Compound  Symmetry  Method  Remark  me* [mₑ]
Sn₂Zn₂Se₃Te  Cm, #8  vdW-DF2  -  0.32
NaAgS  Cmme  TASK  -  0.41
AlInSSe  Pm, #6  rev-vdW-DF2  -  0.17
Be₄Mg₂S₃Se₃  P3m1, #156  DFT-HSE06  -  0.66
sodium lithium lanthanum phosphide (NaLi₂LaP₂)  P3̄m1, #164  LDA (VWN)  -  0.42
intermetallic K₃Ag₃Bi₂  R3̄m, #166  DFT-r2SCAN  -  0.25
cesium copper cadmium telluride (CsCuCdTe₂)  Cmme, #67  DFT (LDA)  -  0.21
Al₂MgSeSTe₂  P1, #1  DFT-r2SCAN  -  0.33
potassium copper sulfide (KCuS)  P6̄m2, #187  SG4  -  0.14
C₂BrNO  P1̄, #2  DFT (LDA)  -  3.01
TlHBr₂  I4/mcm, #140  MN12-L  -  0.32
lead niobium oxide (Pb₃Nb₂O₈)  R3̄m, #166  vdW-DF2  -  1.80
CaGeTe2  P4/mmm  MS-PBEl  -  0.10
scandium vanadate  Cmcm, #63  PBEsol+U  -  1.08
ScAs₃Se₆  R3m, #160  rVV10  -  0.19
lanthanum lutetium aluminum oxide (La₂LuAlO₆)  R3̄, #148  DFT-r2SCAN  doubtful  3.42
Al₂GaBAs₄  P3m1, #156  DFT-r2SCAN  -  0.11
BiSAt  P2₁/m, #11  BEEF-vdW  -  0.29
Al₂SiGeTe₆  Cm, #8  TASK  -  0.52
Ag6TeO6  R-3  DFT-r2SCAN  -  0.57
francium barium chloride (Fr₂BaCl₄)  I4/mmm, #139  DFT-PBEsol  -  0.41
Cu₆S₂Se  I4/mmm, #139  HISS  -  0.10
AlGa₃BAs₅  Imm2, #44  DFT-PBEsol  -  0.09
RbBaP  P63/mmc  HSEsol  -  0.31